Calculated properties

| Formula | Symmetry | Case | Method | Frequency below which phonons contribute 50% of κL in 100 nm grains [cm^-1] | Frequency below which phonons contribute 90% of κL in 100 nm grains [cm^-1] |
|---|---|---|---|---|---|
| orthorhombic ordered Ba1.5Ca0.5Sn | Ibam, no. 72 | at 300 K | DFT-r2SCAN | 33 | 114 |